When tetragonal V₅Mo₃ (#123) is calculated with hybrid DFT (HSE06), the electronic density of states near the Fermi level (within about 0.2 eV) is 0.892 states/eV per atom.